Simulation summary

Task: estimate the HSE06 hybrid DFT result for NaTaN2 in R-3m.
Answer: calculated minimum direct band gap 2.93 eV

Task: estimate the DFT (PBE) result for SrAlBO4 in Cc.
Answer: calculated minimum direct band gap 4.44 eV